| formula | case | theory | remark | mean length of the stretching bonds [Å] |
|---|---|---|---|---|
| α-cristobalite SiO2(101) with 4.9 single silanols per nm² | band of the Si-O stretch of O bonded to Mo and Si (mixed with the Si-O stretch of OH bonded to Si; Mo-O stretch of O bonded to Mo and Si; one mode per cell) at the reacting site after the step O-MoCl4* + N2H4 → O-MoCl3(NHNH2)* + HCl (earlier: MoCl5 binds at O-H and loses Cl as HCl), 1.6 nm² cell | rev-vdW-DF2 | the product may have lower forms | 1.643 |